Simulation summary

wurtzite GaN co-doped with Zn (12.5% of cation sites) and Ge (12.5% of cation sites), stress-free, one quasi-random Ga36Zn6Ge6N48 cell / DFT (PBEsol) (remark: not checked against measurements) / c-axis longitudinal speed of sound under open-circuit conditions: 7.76 km s⁻¹
wurtzite GaN co-doped with Be (16.7% of cation sites) and Ge (16.7% of cation sites), stress-free, one quasi-random Ga32Be8Ge8N48 cell / r2SCAN meta-GGA (remark: not checked against measurements) / c-axis longitudinal speed of sound under open-circuit conditions: 8.36 km s⁻¹
wurtzite ZnO with Li on 16.7% of the cation sites and Ga on 16.7% of the cation sites, stress-free, one quasi-random Zn32Li8Ga8O48 cell / DFT-LDA (remark: not checked against measurements) / c-axis longitudinal speed of sound under open-circuit conditions: 6.21 km s⁻¹
wurtzite ZnO doped with Ce (4.17% of cation sites), charge-compensated by cation vacancies (4.17% of cation sites), stress-free, one quasi-random Zn44Ce2O48 cell / DFT (PBEsol) (remark: not checked against measurements) / c-axis longitudinal speed of sound under open-circuit conditions: 6.12 km s⁻¹
cadmium-doped wurtzite ZnS (16.7% of cation sites), stress-free, one quasi-random Zn40Cd8S48 cell / DFT (PBEsol) (remark: not checked against measurements) / c-axis longitudinal speed of sound under open-circuit conditions: 5.62 km s⁻¹
wurtzite GaN co-doped with Mg (12.5% of cation sites) and Sn (12.5% of cation sites), stress-free, one quasi-random Ga36Mg6Sn6N48 cell / r2SCAN+rVV10 (remark: not checked against measurements) / c-axis longitudinal speed of sound under open-circuit conditions: 7.62 km s⁻¹
wurtzite GaN with Lu on 33.3% of the cation sites, (0001) film at +2% biaxial strain, one quasi-random Ga32Lu16N48 cell / r2SCAN+rVV10 (remark: not checked against measurements) / c-axis longitudinal speed of sound under open-circuit conditions: 5.64 km s⁻¹